Computed values

We ran r2SCAN meta-GGA on Pu$_2$MgGe$_2$ (P4/mbm) and found that its electrons per atom (filled shells, Pu 6d) is 2.5, its band centre from the Fermi level (filled shells, Pu 6d) is -2.42 eV, its electrons per atom (filled shells, Pu 5f) is 5.3, its band centre from the Fermi level (filled shells, Pu 5f) is -0.98 eV, its electrons per atom (filled shells, Ge 4s) is 1.2 and its band centre from the Fermi level (filled shells, Ge 4s) is -8.36 eV.

When Sc$_4$PtGa$_{12}$ (Im$\bar{3}$m) is calculated with r2SCAN meta-GGA, the electrons per atom (filled shells, Ga 4p) is 2.2 and the band centre from the Fermi level (filled shells, Ga 4p) is -3.98 eV.

We ran r2SCAN meta-GGA on Ta$_2$FeB$_2$ (Immm) and found that its electrons per atom (filled shells, Ta 5d) is 4.0, its band centre from the Fermi level (filled shells, Ta 5d) is -3.08 eV, its electrons per atom (filled shells, Fe 3d) is 6.7, its band centre from the Fermi level (filled shells, Fe 3d) is -2.78 eV, its electrons per atom (filled shells, B 2p) is 2.7 and its band centre from the Fermi level (filled shells, B 2p) is -4.21 eV.

When beta2-Na2UF6 is calculated with r²SCAN+U, the electrons per atom (filled shells, U 6d) is 1.2, the band centre from the valence band top (filled shells, U 6d) is -5.49 eV, the electrons per atom (filled shells, U 5f) is 2.5, the band centre from the valence band top (filled shells, U 5f) is -1.00 eV, the electrons per atom (filled shells, F 2p) is 5.6 and the band centre from the valence band top (filled shells, F 2p) is -4.33 eV.

We ran r²SCAN+U on UPu2F8 (C2/m) and found that its electrons per atom (filled shells, Pu 5f) is 5.6, its band centre from the Fermi level (filled shells, Pu 5f) is -1.45 eV, its electrons per atom (filled shells, F 2p) is 5.5 and its band centre from the Fermi level (filled shells, F 2p) is -7.83 eV.

We ran r2SCAN meta-GGA on NASICON-type NaHf$_2$(AsO$_4$)$_3$ and found that its electrons per atom (filled shells, O 2p) is 5.0 and its band centre from the valence band top (filled shells, O 2p) is -2.24 eV.

When LiLuOSe (P4/nmm) is calculated with r2SCAN meta-GGA, the electrons per atom (filled shells, Lu 5d) is 1.4, the band centre from the valence band top (filled shells, Lu 5d) is -3.41 eV, the electrons per atom (filled shells, Lu 4f) is 14, the band centre from the valence band top (filled shells, Lu 4f) is -3.27 eV, the electrons per atom (filled shells, O 2p) is 4.9 and the band centre from the valence band top (filled shells, O 2p) is -3.23 eV.

We ran r2SCAN meta-GGA on CoV$_3$S$_6$ (P6$_3$22) and found that its electrons per atom (filled shells, Co 3d) is 7.6, its band centre from the Fermi level (filled shells, Co 3d) is -2.45 eV, its electrons per atom (filled shells, V 3d) is 3.9, its band centre from the Fermi level (filled shells, V 3d) is -2.47 eV, its electrons per atom (filled shells, S 3p) is 4.5 and its band centre from the Fermi level (filled shells, S 3p) is -4.00 eV.

When VNi$_6$Ge (P4/mmm) is calculated with r2SCAN meta-GGA, the electrons per atom (filled shells, V 3d) is 3.9, the band centre from the Fermi level (filled shells, V 3d) is -3.08 eV, the electrons per atom (filled shells, Ni 3d) is 8.9, the band centre from the Fermi level (filled shells, Ni 3d) is -2.43 eV, the electrons per atom (filled shells, Ge 4s) is 1.5 and the band centre from the Fermi level (filled shells, Ge 4s) is -10.13 eV.

We ran r²SCAN+rVV10 on Sm(NH$_2$SO$_3$)$_3$·2H$_2$O (P$\bar{1}$) and found that its electrons per atom (filled shells, S 3p) is 1.3, its band centre from the valence band top (filled shells, S 3p) is -6.28 eV, its electrons per atom (filled shells, O 2p) is 4.9 and its band centre from the valence band top (filled shells, O 2p) is -2.79 eV.

We ran r2SCAN meta-GGA on YCu$_4$Al$_8$ (I4/mmm) and found that its electrons per atom (filled shells, Y 4d) is 2.6, its band centre from the Fermi level (filled shells, Y 4d) is -2.81 eV, its electrons per atom (filled shells, Cu 3d) is 9.7, its band centre from the Fermi level (filled shells, Cu 3d) is -4.43 eV, its electrons per atom (filled shells, Al 3p) is 2.4 and its band centre from the Fermi level (filled shells, Al 3p) is -4.45 eV.

When BiZn$_2$IrO$_8$ (Cmmm) is calculated with r2SCAN meta-GGA, the electrons per atom (filled shells, Ir 5d) is 5.9, the band centre from the Fermi level (filled shells, Ir 5d) is -5.60 eV, the electrons per atom (filled shells, O 2p) is 4.9 and the band centre from the Fermi level (filled shells, O 2p) is -3.20 eV.

We ran r2SCAN meta-GGA on AgPd5Se8 (F-43m) and found that its electrons per atom (filled shells, Ag 4d) is 9.7, its band centre from the Fermi level (filled shells, Ag 4d) is -4.46 eV, its electrons per atom (filled shells, Pd 4d) is 8.8, its band centre from the Fermi level (filled shells, Pd 4d) is -3.76 eV, its electrons per atom (filled shells, Se 4p) is 4.4 and its band centre from the Fermi level (filled shells, Se 4p) is -3.77 eV.

When HfCuSn (P6$_3$mc) is calculated with r2SCAN meta-GGA, the electrons per atom (filled shells, Hf 5d) is 3.3, the band centre from the Fermi level (filled shells, Hf 5d) is -2.74 eV, the electrons per atom (filled shells, Cu 3d) is 9.7, the band centre from the Fermi level (filled shells, Cu 3d) is -4.02 eV, the electrons per atom (filled shells, Sn 5s) is 1.3 and the band centre from the Fermi level (filled shells, Sn 5s) is -8.86 eV.

When CuUCl$_6$ (C2/m) is calculated with r²SCAN+U+rVV10, the electrons per atom (filled shells, Cu 3d) is 9.8, the band centre from the valence band top (filled shells, Cu 3d) is -1.57 eV, the electrons per atom (filled shells, U 6d) is 2.4, the electrons per atom (filled shells, U 5f) is 2.7, the band centre from the valence band top (filled shells, U 5f) is -1.67 eV and the electrons per atom (filled shells, Cl 3p) is 5.2.

We ran r²SCAN+rVV10 on C$_8$H$_{17}$N$_3$O$_5$ (P2$_1$) and found that its electrons per atom (filled shells, N 2p) is 3.8 and its band centre from the valence band top (filled shells, N 2p) is -5.63 eV.

When YPtIn6 (P4/mmm) is calculated with r2SCAN meta-GGA, the electrons per atom (filled shells, Y 4d) is 1.9, the band centre from the Fermi level (filled shells, Y 4d) is -2.15 eV, the electrons per atom (filled shells, Pt 5d) is 9.0, the band centre from the Fermi level (filled shells, Pt 5d) is -3.94 eV, the electrons per atom (filled shells, In 5s) is 1.0 and the band centre from the Fermi level (filled shells, In 5s) is -6.34 eV.

When Ba2FePtO6 (Fm-3m) is calculated with r²SCAN+U, the electrons per atom (filled shells, O 2p) is 5.1 and the band centre from the Fermi level (filled shells, O 2p) is -2.70 eV.

When VTeSe (C2/m) is calculated with r²SCAN+rVV10, the electrons per atom (filled shells, V 3d) is 3.8, the band centre from the Fermi level (filled shells, V 3d) is -2.10 eV, the electrons per atom (filled shells, Te 5s) is 1.9, the band centre from the Fermi level (filled shells, Te 5s) is -11.09 eV, the electrons per atom (filled shells, Te 5p) is 4.3 and the band centre from the Fermi level (filled shells, Te 5p) is -2.67 eV.

When Y$_5$Rh$_2$O$_{12}$ (C2/m) is calculated with r2SCAN meta-GGA, the electrons per atom (filled shells, Y 4d) is 1.1, the band centre from the Fermi level (filled shells, Y 4d) is -3.09 eV, the electrons per atom (filled shells, Rh 4d) is 6.8, the band centre from the Fermi level (filled shells, Rh 4d) is -3.91 eV, the electrons per atom (filled shells, O 2p) is 4.9 and the band centre from the Fermi level (filled shells, O 2p) is -2.91 eV.

We ran r²SCAN+rVV10 on NaInTaCl$_6$ (P$\bar{3}$1c) and found that its electrons per atom (filled shells, In 5s) is 1.9, its band centre from the valence band top (filled shells, In 5s) is -3.49 eV, its electrons per atom (filled shells, In 5p) is 0.7, its electrons per atom (filled shells, Ta 5d) is 3.2, its electrons per atom (filled shells, Cl 3p) is 5.4 and its band centre from the valence band top (filled shells, Cl 3p) is -4.72 eV.

When GaVF4 (C2/c) is calculated with r²SCAN+U, the electrons per atom (filled shells, Ga 4s) is 1.8, the band centre from the valence band top (filled shells, Ga 4s) is -1.87 eV, the electrons per atom (filled shells, Ga 4p) is 0.5, the band centre from the valence band top (filled shells, Ga 4p) is -3.99 eV, the electrons per atom (filled shells, V 3d) is 2.9 and the band centre from the valence band top (filled shells, V 3d) is -2.43 eV.

We ran r²SCAN+rVV10 on BiHg$_2$I$_2$ (P$\bar{1}$) and found that its electrons per atom (filled shells, Bi 6s) is 1.9, its band centre from the valence band top (filled shells, Bi 6s) is -10.07 eV, its electrons per atom (filled shells, Bi 6p) is 3.2, its band centre from the valence band top (filled shells, Bi 6p) is -1.78 eV, its electrons per atom (filled shells, Hg 5d) is 9.9 and its band centre from the valence band top (filled shells, Hg 5d) is -6.13 eV.

When BiWSbO6 (C2) is calculated with r2SCAN meta-GGA, the electrons per atom (filled shells, Bi 6s) is 1.8, the band centre from the valence band top (filled shells, Bi 6s) is -8.26 eV, the electrons per atom (filled shells, Bi 6p) is 1.3, the band centre from the valence band top (filled shells, Bi 6p) is -3.71 eV, the electrons per atom (filled shells, W 5d) is 3.1 and the band centre from the valence band top (filled shells, W 5d) is -4.90 eV.